First-principles data

| Formula | Symmetry | System | Functional | Remark | Result |
|---|---|---|---|---|---|
| F interstitial in low-density amorphous InGaZnO4 (5.24 g/cm³) | - | - | HISS | a learned potential made the glass; not checked against measurements; a lower hop is often missed; one hop doesn't show how mobile it is | standard deviation over sites of the lowest single-hop barrier (charge -1, F moves to another place) 0.56 eV |
| non-crystalline In-Zn oxide of metal composition In:Zn = 1:5 | - | H atom (neighbours Zn at 1.71 Å (which has 3 O), Zn at 1.80 Å (2 O), Zn at 1.86 Å (3 O); nearest O at 2.71 and 2.73 Å) at an O vacancy holding two H (charge 0; as two H on metals; the missing O was bonded to 4 Zn; nearest metals Zn at 1.7 Å, Zn at 2.0 Å, Zn at 2.1 Å, Zn at 2.6 Å and In at 3.1 Å) | r2SCAN meta-GGA | such values missed their lab check, which had only other elements; a learned potential made the glass | quadrupole coupling C_Q of ²H -0.041 MHz; field-gradient asymmetry η 0.71 |
| rock-salt TaC | Fm-3m | Ni migration by the vacancy mechanism, path: the lowest for long-range travel, on Ta's site, paired with a vacancy of Ta | r2SCAN meta-GGA | not checked against measurements | migration barrier 3.69 eV |
| C dangling bond with three Si back-bonds and added OH near the SiO2 interface on the polar faces of 4H-SiC | - | depth 0.9 Å in the 4H-SiC, SiO2 on C-face (000-1), interface 2 | r2SCAN meta-GGA | one site in one model; the site was built around H, so may be tight; a lower structure may be missing; its depth differs with its charge; not checked against measurements | binding energy (positive if bound) relative to a free OH radical (charge 0 before and after) 2.63 eV; binding energy (positive if bound) relative to a free OH radical (Fermi level at the VBM of 4H-SiC) 2.63 eV; binding energy (positive if bound) relative to a free OH radical (Fermi level at mid-gap of 4H-SiC) 2.63 eV; binding energy (positive if bound) relative to a free OH radical (Fermi level at the CBM of 4H-SiC) 1.51 eV |